SevenNet-0 (machine-learned potential) gives NbVO4 [Cmcm] (remark: doubtful: the cell and its end members may not have kept one structure) an energy of mixing from VO2 and NbO2 in the Cmcm structure of -191.0 meV/atom.